Simulation summary

WC run on rubidium cobalt sulfide (Rb2Co3S4) [Fmmm] finished: formation energy per atom = -0.78 eV/atom
AM05 run on lead carbide (PbC) [R-3m] finished: formation energy per atom = 1.06 eV/atom